| formula | symmetry | case | method | mean distance to the nearest neighbour [Å] | mean distance from the Mo site to its first shell of neighbours [Å] |
|---|---|---|---|---|---|
| Mo4Se3 | R-3m | on the lattice of Bi4Se3 | r²SCAN+rVV10 | 2.689 | 2.715 |